DFT results

DFT-PBEsol gives KH$_{2}$PO$_{3}$Te [Cm] a Voigt–Reuss–Hill shear modulus of 13.37 GPa, a modulus of elasticity (Hill average) of 32.69 GPa, a Hill-averaged Poisson ratio of 0.223, a longitudinal sound velocity v$_{l}$ (polycrystalline) of 3.443 km/s and a polycrystalline shear wave velocity of 2.056 km/s.